{"formula": "diamond cubic silicon", "case": "nearest-neighbor N_{Si}–Pt_{Si} pair, charge 0, spin 1/2, about C1 symmetry, nucleus: Pt with 3 Si at 2.33 to 2.37 Å and 1 N at 2.48 Å, part of the defect and with the most spin", "xc": "DD-PBE0 on HSE06 geometries", "remark": "transition-metal guests' couplings missed their lab check; this charge is never the stable one; much of the isotropic part may be the PAW potential's error; the orbital term is left out, and may be large", "isotropic ¹⁹⁵Pt hyperfine coupling a [MHz]": -211}
{"formula": "quartz (silica)", "sg": "P3₂21", "case": "Ptᵢ center, charge +1, spin 1/2, about C2 symmetry, nucleus: Pt with 2 O at 2.05 Å, part of the defect and with the most spin", "xc": "HSE06 hybrid DFT", "remark": "transition-metal guests' couplings missed their lab check; much of the isotropic part may be the PAW potential's error; the orbital term is left out, and may be large", "isotropic ¹⁹⁵Pt hyperfine coupling a [MHz]": 7421}
{"formula": "beta-Si3N4", "sg": "P63/m", "case": "Pt on Si's site, charge +1, spin 1/2, about Cs symmetry, nucleus: Pt with 4 N at 1.84 to 2.00 Å, part of the defect and with the most spin", "xc": "HSE06 hybrid DFT", "remark": "transition-metal guests' couplings missed their lab check; much of the isotropic part may be the PAW potential's error; the orbital term is left out, and may be large", "isotropic ¹⁹⁵Pt hyperfine coupling a [MHz]": -765}